Simulation summary

[r2SCAN+rVV10] amorphous Al2O3 with 7.2 OH per nm², reaction C10H23Si* + H2 → C10H24Si + H* at a full inhibitor layer of (dimethylamino)dimethyl(octyl)silane (bound by SiMe2(nOct)(NMe2) + H* → SiC10H23* + C2H7N; 2.7 per nm²), 1.11 nm² cell (remark: crowded by its periodic images; one patch of a glass that a learned potential made; the slab has a lower form): Bader charge of the reacting O atom at the transition state = -1.53 e, Bader charge of the reacting Si atom at the transition state = 2.98 e
[r2SCAN+rVV10] α-cristobalite SiO2(101) with 4.9 single silanols per nm², reaction O-[C3H9Si]* + HfCl4 → O-HfCl3* + [C3H9Si]Cl at a full inhibitor layer of (dimethylamino)trimethylsilane (bound by SiMe3(NMe2) + H* → SiC3H9* + C2H7N; 2.5 per nm²), 1.63 nm² cell: Bader charge of the reacting O atom at the transition state = -1.55 e, Bader charge of the reacting Si atom at the transition state = 2.81 e, Bader charge of the reacting Hf atom at the transition state = 2.57 e, Bader charge of the reacting Cl atom at the transition state = -0.69 e
[r2SCAN+rVV10] bare TiN(100), reaction [C2H3O2]* + Mo(CO)6 → [C2H3O2]Mo(CO)5* + CO at a full inhibitor layer of acetic acid (bound by AcOH → C2H3O2* + ½ H2; 5.6 per nm²), 1.78 nm² cell (remark: other bonds change too): Bader charge of the reacting O atom at the transition state = -1.25 e, Bader charge of the reacting Mo atom at the transition state = 1.49 e, Bader charge of the reacting C atom at the transition state = 1.10 e
[r2SCAN+rVV10] surface-hydroxylated (1̄11)-oriented monoclinic HfO₂ carrying 2.3 terminally bound and 2.3 bridged OH per nm², reaction O-[C3H9Si]* + HfCl4 → O-HfCl3* + [C3H9Si]Cl at a full inhibitor layer of (dimethylamino)trimethylsilane (bound by SiMe3(NMe2) + H* → SiC3H9* + C2H7N; 3.1 per nm²), surface cell area 1.31 nm²: Bader charge of the reacting O atom at the transition state = -1.48 e, Bader charge of the reacting Si atom at the transition state = 3.08 e, Bader charge of the reacting Hf atom at the transition state = 2.41 e, Bader charge of the reacting Cl atom at the transition state = -0.61 e
[r2SCAN+rVV10] wz-CoO(0001) with 5.7 bridging OH nm⁻², as a model of the native oxide on cobalt, reaction [C4H10O3P]* + Ru(tmm)(CO)3 → [C4H10O3P]Ru(tmm)(CO)2* + CO (Ru(tmm)(CO)3 = tricarbonyl(trimethylenemethane)ruthenium) at a full inhibitor layer of butylphosphonic acid (bound by BuPO3H2 → PC4H10O3* + H*; 2.8 per nm²), surface cell area 1.40 nm² (remark: an unconfirmed saddle): Bader charge of the reacting O atom at the transition state = -1.52 e, Bader charge of the reacting Ru atom at the transition state = 0.87 e, Bader charge of the reacting C atom at the transition state = 1.17 e
[r2SCAN+rVV10] disordered RuO₂/Ru(0001) with 3.8 OH nm⁻², a stand-in for ruthenium's native oxide, reaction RuCpEt(CO)2 → RuC7H5O2* + C2H5* (RuCpEt(CO)2 = dicarbonyl(cyclopentadienyl)(ethyl)ruthenium), surface cell area 1.57 nm² (remark: one patch of a glass that a learned potential made): Bader charge of the reacting O atom at the transition state = -0.98 e, Bader charge of the reacting Ru atom at the transition state = 0.80 e, Bader charge of the reacting C atom at the transition state = 0.00 e
[r2SCAN+rVV10] hydroxylated (0001) face of hexagonal wurtzite ZnO with OH in bridging positions at 5.6 groups per nm², reaction O-[C3H9Si]* + HfCl4 → O-HfCl3* + [C3H9Si]Cl at a full inhibitor layer of (dimethylamino)trimethylsilane (bound by SiMe3(NMe2) + H* → SiC3H9* + C2H7N; 2.8 per nm²), surface cell area 1.44 nm² (remark: the polar slab has an unscreened field): Bader charge of the reacting O atom at the transition state = -1.34 e, Bader charge of the reacting Si atom at the transition state = 3.00 e, Bader charge of the reacting Hf atom at the transition state = 2.58 e, Bader charge of the reacting Cl atom at the transition state = -0.67 e
[r2SCAN+rVV10] a-WO₃ with 4.1 OH/nm² (W native oxide model), reaction [C4H9O3P]H* + HfCl4 → [C4H9O3P]HfCl3* + HCl at a full inhibitor layer of butylphosphonic acid (bound by BuPO3H2 + OH* → PC4H10O3* + H2O; 1.4 per nm²), less one molecule per cell,, surface cell area 1.46 nm² (remark: one patch of a glass that a learned potential made): Bader charge of the reacting O atom at the transition state = -1.49 e, Bader charge of the reacting H atom at the transition state = 0.51 e, Bader charge of the reacting Hf atom at the transition state = 2.55 e, Bader charge of the reacting Cl atom at the transition state = -0.52 e
[r2SCAN+rVV10] amorphous MoO₃ with an OH density of 4.1 nm⁻², as a model of native Mo oxide, reaction O-[C3H9Si]* + MoCl5 → O-MoCl4* + [C3H9Si]Cl at a full inhibitor layer of (dimethylamino)trimethylsilane (bound by SiMe3(NMe2) + H* → SiC3H9* + C2H7N; 2.7 per nm²), less one molecule per cell,, surface cell area 1.46 nm² (remark: may be too low, as electrons probably enter the slab's coarsely sampled conduction band; one patch of a glass that a learned potential made): Bader charge of the reacting O atom at the transition state = -1.14 e, Bader charge of the reacting Si atom at the transition state = 2.84 e, Bader charge of the reacting Mo atom at the transition state = 2.19 e, Bader charge of the reacting Cl atom at the transition state = -0.57 e